Simulation summary

Task: estimate the optPBE-vdW result for Hg$_3$Se$_2$Te (space group P3m1).
Answer: lowest Γ-point phonon frequency excluding acoustic modes (imaginary reported as negative) 13.62 cm⁻¹

Q: What does MACE-MPA-0 (machine-learned potential) give for the manganese mercury telluride Mn$_3$HgTe$_4$ (space group R3m) (remark: not the ground state)?
A: The lowest Γ-point phonon frequency excluding acoustic modes (imaginary reported as negative) is 24.43 cm⁻¹.